Simulation summary

[transition-state theory on HSE06-D3(BJ)//r2SCAN+rVV10 with a ωB97M-V cluster correction] hydroxylated α-cristobalite SiO₂(101) (single silanols, 4.9 OH/nm²), reaction O-SiH2Me* + H2O → O-SiHMe(OH)* + H2 (co-reactant's ligand exchange; following O-H* + SiH3Me → O-SiH2Me* + H2; the grafted Si is bonded to one O of the surface), in-plane supercell area of 1.63 nm² (remark: r2SCAN+rVV10 missed its lab check on barriers): log10 of the rate constant of crossing the barrier in s⁻¹ (from the adsorbed state, 300 °C) = -2.1, log10 of the rate constant of crossing the barrier in s⁻¹ (from the adsorbed state, 400 °C) = -0.4
[rev-vdW-DF2 with spin-orbit coupling] WS₂, 6 layers, stacked AbA BcB CaC BcB CaC BcB, atomic planes listed from the bottom, A/B/C for anions and a/b/c for cations (remark: not checked against measurements): share of the conduction band minimum on layer 5 from the bottom = 10 %, share of the conduction band minimum on layer 6 from the bottom = 5 %
[ωB97M-V/SMD//B3LYP-D4] water attack on cluster-modeled InAs (In(OH)₂(H₂O)-AsH₂) with In-As bond rupture in aqueous solution, no additional explicit waters, 1 M etchant, hydrolysis path (remark: this method missed its lab check; the metal has fewer neighbors than in many solids, so may react far more easily than its film; the metal may hold too few waters; ωB97M-V's barriers on metals are below measured ones): gas-phase electronic part of the Gibbs energy barrier at 25 °C = 89.7 kJ/mol, continuum solvation part of the Gibbs energy barrier at 25 °C = 4.9 kJ/mol, zero-point part of the Gibbs energy barrier at 25 °C = -5.6 kJ/mol, thermal enthalpy part of the Gibbs energy barrier at 25 °C = -4.6 kJ/mol, entropic (-TΔS) part of the Gibbs energy barrier at 25 °C = 32.5 kJ/mol
[r2SCAN with semicore states] amorphous InGaO_x (In/Ga = 2/1), In atom (bonded to 6 O at 2.10 to 2.43 Å), defect-free, melt-quenched sample 5 (remark: such values missed their lab check, which had only other elements; a learned potential made the glass): quadrupole coupling C_Q of ¹¹⁵In = 255 MHz